First-principles data

O-site S next to Hf-site W in monoclinic hafnium(IV) oxide in P2_1/c (charge 0, spin 1, on the O site with 3 Hf at a mean 2.08 Å, about C1 symmetry, nucleus: O with 1 W at 2.10 Å and 3 Hf at 2.13 to 2.25 Å, 2.1 Å from the atom with the most spin) was studied in r2SCAN on HSE06 geometries (remark: in a test radical the isotropic part was over 25% off the all-electron value), where its ¹⁷O A_iso equals -5.03 MHz and its anisotropic part b of the ¹⁷O hyperfine interaction (A∥ = a_iso + 2b) equals -2.60 MHz.